With GGA-PBE, we obtain for tetragonal Rb2ScTa2O8 (P4/mmm, #123) (on the lattice of Cs2ScTa2O8) a DOS within ~0.4 eV of EF of 0.368 states/eV per atom.

With LDA, we obtain for W2Mo2Se3Te5 (Pm) (-1.5% biaxial strain in the (001) plane) a DOS within ~0.4 eV of EF of 0.300 states/eV per atom.

Calculations on orthorhombic KFe2Se3 (Cmcm, #63) with GGA-PBE (remark: doubtful) yield a DOS within ~0.4 eV of EF of 0.653 states/eV per atom.

Calculations on orthorhombic Cu12Sn3Sb (Pmm2, #25) (-1.5% biaxial strain in the (001) plane) with r²SCAN yield a DOS within ~0.4 eV of EF of 0.230 states/eV per atom and an average in-plane normal stress (+ tensile, − compressive) of -2.679 GPa.

With LDA, we obtain for monoclinic WHfS2Se2 (Pm, #6) (on the lattice of WMoS2Se2) a DOS within ~0.4 eV of EF of 0.557 states/eV per atom.

With r²SCAN, we obtain for antiperovskite Mn3GaC (Pm-3m, #221) (no spin) a DOS within ~0.4 eV of EF of 1.398 states/eV per atom.

Calculations on orthorhombic ordered TiSi0.5Ge1.5 (C222, #21) (-1% biaxial strain in the (001) plane) with GGA-PBEsol (remark: doubtful: the average over energy may be far from the value at the Fermi level itself, and can even change the other way) yield a DOS within ~0.4 eV of EF of 0.358 states/eV per atom.

With GGA-PBE, we obtain for trigonal TiW3Al2C2 (P-3m1, #164) (P-3m1 order with 0% unlike pairs) a DOS within ~0.4 eV of EF of 0.486 states/eV per atom.

Calculations on hexagonal Au2CuSn3 (P6_3/mcm, #193) (+3% biaxial strain in the (0001) plane) with rVV10 yield a DOS within ~0.4 eV of EF of 0.377 states/eV per atom.

With r²SCAN, we obtain for monoclinic Ti5Cr2N7 (C2/m, #12) (C2/m order with 38% unlike pairs) a DOS within ~0.4 eV of EF of 0.397 states/eV per atom, a spin polarization near the Fermi level of -4.80 % and a largest atomic spin magnetic moment of 2.413 μB.

With LDA, we obtain for trigonal ordered WSnS2.5Te1.5 (P3m1, #156) (-1% biaxial strain in the (0001) plane) a DOS within ~0.4 eV of EF of 0.252 states/eV per atom.

Calculations on Ni4SiGe3 (Pmn21) with SCAN yield a DOS within ~0.4 eV of EF of 0.295 states/eV per atom.

Calculations on orthorhombic TaW2MoS8 (Pmm2, #25) (+2.4% uniaxial strain along [100]) with GFN1-xTB (tight binding) yield a DOS within ~0.4 eV of EF of 0.288 states/eV per atom, an E(ε) − E(0) of 4.933 meV atom⁻¹ and a uniaxial stress (tension positive) of 3.612 GPa.

Calculations on Al2NCl (P3m1) (at 2 GPa) with rVV10 (remark: doubtful) yield a DOS within ~0.4 eV of EF of 0.146 states/eV per atom.

With LAK, we obtain for hexagonal ordered Ta0.5Nb0.5N (P-6, #174) (remark: doubtful) a DOS within ~0.4 eV of EF of 0.108 states/eV per atom.

With GGA-PBE, we obtain for Co8Si3Ge (Pm) (spins alternating (010) planes) a DOS within ~0.4 eV of EF of 1.082 states/eV per atom, a largest atomic spin magnetic moment of 0.001 μB and a ΔE vs. the FM-initialized calculation of 7.37 meV per Co atom.

Calculations on Chevrel-phase NaMo6Se8 (at 8 GPa) with r²SCAN+rVV10 yield a DOS within ~0.4 eV of EF of 0.488 states/eV per atom.

With GGA-PBE, we obtain for trigonal Sn3O (P312, #149) a DOS within ~0.4 eV of EF of 0.385 states/eV per atom.

With GGA-PBEsol, we obtain for monoclinic Ni3Sb2PCl (C2, #5) (-3% uniaxial strain along [001]) a DOS within ~0.4 eV of EF of 0.519 states/eV per atom, an E(ε) − E(0) of 3.428 meV atom⁻¹ and a uniaxial stress (tension positive) of -2.227 GPa.

With r²SCAN, we obtain for orthorhombic MnCoPd2 (Pmmm, #47) a DOS within ~0.4 eV of EF of 0.774 states/eV per atom and a largest atomic spin magnetic moment of 4.060 μB.

Calculations on orthorhombic Ti2TaNi6Pt3 (Pmm2, #25) with AM05 yield a DOS within ~0.4 eV of EF of 0.571 states/eV per atom.

Calculations on hexagonal NbVN2 (P-6, #174) (+3% biaxial strain in the (0001) plane, other dimensions held) with r²SCAN yield a DOS within ~0.4 eV of EF of 0.171 states/eV per atom, an E(ε) − E(0) of 41.14 meV atom⁻¹ and an average in-plane normal stress (+ tensile, − compressive) of 21.30 GPa.

Calculations on hexagonal SrHfZn6Ge3 (P-6, #174) with GGA-PBE yield a DOS within ~0.4 eV of EF of 0.248 states/eV per atom.

Calculations on hexagonal ordered Ge1.5Si0.5C (P6_3/mmc, #194) with r²SCAN yield a DOS within ~0.4 eV of EF of 0.254 states/eV per atom.

Calculations on Hf2ZrCN2 (C2/m) (C2/m order) with r²SCAN+rVV10 yield a DOS within ~0.4 eV of EF of 0.233 states/eV per atom.

With GGA-PBE, we obtain for monoclinic Hf3C2N (C2/m, #12) (+2.25% biaxial strain in the (010) plane) a DOS within ~0.4 eV of EF of 0.201 states/eV per atom.

Calculations on orthorhombic WVO4 (Cmmm, #65) (no spin) with GGA-PBE yield a DOS within ~0.4 eV of EF of 0.625 states/eV per atom.

Calculations on monoclinic Au3Ag4In5 (Cm, #8) with r²SCAN+rVV10 yield a DOS within ~0.4 eV of EF of 0.277 states/eV per atom.

Calculations on tetragonal CoGa3 (P4_2/mnm, #136) (+2% uniaxial strain along [100], other dimensions held) with PW91 yield a DOS within ~0.4 eV of EF of 0.415 states/eV per atom.

With PBE+D3(BJ), we obtain for orthorhombic TaWMo2Se8 (Pmm2, #25) a DOS within ~0.4 eV of EF of 0.255 states/eV per atom.

With revTPSS, we obtain for trigonal TaSi3C4 (P3m1, #156) a DOS within ~0.4 eV of EF of 0.156 states/eV per atom.

Calculations on trigonal ordered W0.125Mo0.875N (P3m1, #156) (-4.5% biaxial strain in the (0001) plane) with revTPSS yield a DOS within ~0.4 eV of EF of 0.500 states/eV per atom, an E(ε) − E(0) of 83.58 meV atom⁻¹ and an average in-plane normal stress (+ tensile, − compressive) of -31.03 GPa.